Calculated properties

Sn3Ge2Br8 (space group P-3m1, no. 164) / r²SCAN+rVV10 / volume per atom 33 Å³ per atom
Cs3TaSe4 (space group I-43m) / HSEsol / formation enthalpy -1.3 eV/atom